DFT results

Compound, System, Theory, Remark, Lowest-formation-energy charge state with the Fermi level at the valence band edge of 4H-SiC [e], Stable charge state for EF at the 4H-SiC conduction band minimum [e]
regular C-C bond with added F near the interface of SiO2 on the polar faces of 4H-SiC (model 4), "depth 1.1 Å in the 4H-SiC, SiO2 on Si-face (0001), interface 1", hybrid DFT (HSE06), one site in one model; shallow levels aren't counted; the passivant doesn't stay bonded at the defect; the defect moves or rebonds away from this site, 1, -1
an O vacancy near the interface of Al2O3 on 4H-SiC(0001), "2.9 Å into the amorphous Al2O3 from interface 1, the Si face, (0001), of 4H-SiC against Al2O3, at a site bonded to 3 Al", HISS, one site in one model; shallow levels aren't counted; includes a wider rearrangement of the stack; a lower structure may be missing, 2, 0.00